Computed values

When orthorhombic Sn2InPd3 (Cmcm) is calculated with r2SCAN, the density of states at the Fermi level is 0.44 per eV per atom.